Simulation summary

r²SCAN with a full core hole run on indium gallium oxide (amorphous, 3 In per 1 Ga), O atom (neighbours Ga at 1.82 Å (which has 4 O), Ga at 1.84 Å (5 O), In at 2.14 Å (6 O)), quenched structure 7, no defects, broadening of 1 eV, energy axis shifted so the ZnO peak matches experiment (remark: not checked against measurements; a learned potential made the glass) finished: O K-edge XANES peak height (absolute cross section, peak 1 of 2) = 1.34 Mb, σ_peak (O K-edge, 2nd of 2 peaks) = 0.68 Mb
rev-vdW-DF2 run on OH adsorbed on Rh(211) precovered with 1.7 (Cp) per nm², 1.78 nm² cell (remark: this method missed its lab check on clean surfaces; the search may have missed a lower arrangement of the layer; the clean surface's cell may differ in width) finished: ΔE_ads relative to the clean surface (positive = weaker adsorption) = 0.04 eV
DFT (r2SCAN) run on amorphous Ga-Zn oxide (Ga:Zn = 1:2), Ga atom (bonded to 4 O at 1.80 to 1.90 Å) (the higher in coupling of 2 such), defect-free, quenched sample 5 (remark: such values missed their lab check; a learned potential made the glass) finished: ⁷¹Ga NMR quadrupolar coupling parameter C_Q = -10.6 MHz, asymmetry parameter of the nuclear quadrupole interaction = 0.77
optB88-vdW//rev-vdW-DF2 run on surface reaction CH3CH2I* → CH3CHI* + H* over Ru(0001) at a Me-amd coverage of 3.1 per nm², 1.59 nm² cell, Me-amd: N,N'-dimethylacetamidinate (remark: the same calculation in rev-vdW-DF2 missed its lab check on clean surfaces' barriers; the barrier may be too high, as the path starts above the reactants' lowest state; further bonds break past the saddle) finished: Ea from the adsorbed reactant = 1.80 eV, transition-state energy relative to the separately adsorbed products = 0.31 eV, TS energy vs. gas-phase reactant = 1.18 eV